* CaNi$_9$Si$_3$ in C2/m: r2SCAN optical absorption per unit volume of a small spherical particle in water between 400 and 700 nm 20 μm²/μm³, optical absorption per unit volume of a small spherical particle in water between 700 and 1350 nm 4.4 μm²/μm³